First-principles data

Co$_8$Ga (#139) by DFT (r2SCAN) -> formation enthalpy -0.05 eV atom⁻¹
Ga$_4$MnRh$_2$ (#123) by hybrid DFT (HSE06) -> formation enthalpy -0.59 eV atom⁻¹
lithium hexafluoromolybdate(IV) (#149) by DFT-PBEsol -> formation enthalpy -2.66 eV atom⁻¹
Au$_2$Ga$_2$Mg$_2$Ti (#166) by PET-MAD-S 1.6 (machine-learned potential) -> formation enthalpy -0.44 eV atom⁻¹
Ag7Sn (Fmmm) by DFT (r2SCAN) -> formation enthalpy 0.01 eV atom⁻¹
EuMnAlIn2 (P4/mmm) by PET-OMat-S (machine-learned potential) -> formation enthalpy -0.14 eV atom⁻¹
yttrium fluoroselenide (#12) by vdW-DF-cx -> formation enthalpy -2.99 eV atom⁻¹
Al$_3$LaMg$_4$ (#123) by PET-OMat-S (machine-learned potential) -> formation enthalpy -0.12 eV atom⁻¹
GaMgNi$_2$ (#221) by SOGGA -> formation enthalpy -0.34 eV atom⁻¹
In$_2$SSnTe$_2$ (#156) by DFT (LDA) (remark: doubtful: it includes the strain energy of another functional's geometry) -> formation enthalpy -0.31 eV atom⁻¹
Cd$_6$Se$_5$Te$_3$Zn$_2$ (#156) by hybrid DFT (HSE06) -> formation enthalpy -0.68 eV atom⁻¹
MoTe$_4$W (#38) by rev-vdW-DF2 -> formation enthalpy -0.14 eV atom⁻¹
Pt5Ni4Cu (P4/mmm) by r2SCAN+rVV10 (remark: doubtful: it includes the strain energy of another functional's geometry) -> formation enthalpy -0.14 eV atom⁻¹
C$_9$H$_{14}$F$_6$N$_2$O$_4$ (#4) by SevenNet-0+D3(BJ) (machine-learned potential) -> formation enthalpy -0.80 eV atom⁻¹
Ca3MgZn2N2As2 (Pm) by DFT-PBEsol -> formation enthalpy -0.80 eV atom⁻¹
As$_3$GaIn$_7$Sb$_5$ (#156) by PET-OMat-S+D3(BJ) (machine-learned potential) -> formation enthalpy -0.05 eV atom⁻¹
NbMo2SiN2 (P4mm) by AM05 (remark: doubtful: it includes the strain energy of another functional's geometry) -> formation enthalpy -0.28 eV atom⁻¹
CoPtSnU$_2$ (#26) by DFT (LDA) (remark: doubtful: it includes the strain energy of another functional's geometry) -> formation enthalpy -0.26 eV atom⁻¹
MoSe$_2$Sn$_2$Te$_4$ (#156) by PET-OMat-S (machine-learned potential) (remark: doubtful: it includes the strain energy of another functional's geometry) -> formation enthalpy -0.15 eV atom⁻¹
Ga$_2$K$_2$S$_3$Se (#160) by r2SCAN+D3(BJ) -> formation enthalpy -0.71 eV atom⁻¹
HfRh2Cu (P4/mmm) by DFT (LDA) -> formation enthalpy -0.67 eV atom⁻¹
S$_2$SeTeTi$_2$ (#8) by rev-vdW-DF2 -> formation enthalpy -1.22 eV atom⁻¹
wolframite-type gallium tantalate (#13) by WC (remark: doubtful: it includes the strain energy of another functional's geometry) -> formation enthalpy -2.48 eV atom⁻¹
AgCu$_4$Ga (#65) by r2SCAN+rVV10 -> formation enthalpy 0.02 eV atom⁻¹
Hg$_3$Te$_4$Zn (#7) by PBEsol+D3(BJ) (remark: doubtful: it includes the strain energy of another functional's geometry) -> formation enthalpy -0.10 eV atom⁻¹
Fe$_6$NO (#148) by DFT (r2SCAN) -> formation enthalpy -0.17 eV atom⁻¹
Al$_3$Co$_2$Pt (#123) by mBEEF -> formation enthalpy -0.83 eV atom⁻¹
LaN$_2$OTa (#99) by hybrid DFT (HSE06) -> formation enthalpy -2.01 eV atom⁻¹
VMo6Cr (Cmmm) by SevenNet-0 (machine-learned potential) -> formation enthalpy 0.01 eV atom⁻¹
Nb$_2$W$_5$ (#166) by DFT-PBEsol -> formation enthalpy -0.07 eV atom⁻¹
NiRh$_2$Ti$_3$ (#164) by SCAN (remark: doubtful: it includes the strain energy of another functional's geometry) -> formation enthalpy -0.71 eV atom⁻¹
Co$_3$GaZn$_2$ (#164) by DFT (r2SCAN) -> formation enthalpy -0.02 eV atom⁻¹